Computed values

| formula | case | theory | remark | result |
|---|---|---|---|---|
| stack of α-In2Se3-type In2S3 (fourfold side up), α-In2Se3-type In2S3 (fourfold side down) and α-In2Se3-type In2S3 (fourfold side down) (bottom to top) in AcBbA BcCaB CaAbC stacking | sites lettered from the bottom, anions in capitals | HSE06 on r2SCAN+rVV10 geometries | not checked against measurements | calculated band gap 0.2 eV |
| 12.5 cat% Y-doped polar orthorhombic ZrO2 (Pca21) with charge-compensating vacancies on 3.12% of the oxygen sites and dopants sequentially filling neighboring cation layers perpendicular to the c axis | stress-free, Zr28Y4O62 cell | HSE06 hybrid DFT | not checked against measurements; the polar phase is strongly distorted | Hill bulk modulus 196 GPa; Hill shear modulus 87 GPa |
| amorphous InGaZnO4 with a low mass density of 5.24 g cm⁻³ | Zn atom (bonded to 4 O; 2.44 Å from the defect) at interstitial H (charge -1; as a hydroxyl; nearest metals Zn at 2.4 Å, In at 2.6 Å, In at 3.0 Å, Ga at 3.2 Å and Ga at 3.2 Å) | r2SCAN meta-GGA | not checked against measurements; a learned potential made the glass; metals trap two of the electrons, and in HSE06 such forms are almost never as stable as charge +1; includes a lasting rearrangement of the glass; without the cell's charged background, about 0.2 eV higher per unit of positive charge; with the core hole its sign may differ | initial-state Zn 1s binding-energy shift (relative to its element's mean in the defect-free film) 0.18 eV; initial-state Zn 1s binding-energy shift (relative to the same atom without the defect) 0.07 eV |
| uncovered (110) face of molybdenum | N atom (bonded to H and 2 C, and to Mo of the surface) of intact adsorbed pyrrole, coverage 0.89 per nm² | PBEsol ΔSCF on r2SCAN+rVV10 geometries | its lab check passed, but had no case like this | core-level N 1s binding energy (from the Fermi level, calibrated to one measured line) 399.93 eV |